Computed values

Crystal & Symmetry & Case & Method & Enthalpy of formation [eV atom⁻¹] \\
\hline
tetragonal MnAlSi & I4mm, #107 & no spin & r²SCAN & -0.29 \\
cubic Y$_{3}$Zn & Pm$\bar{3}$m, #221 & - & r²SCAN & 0.00 \\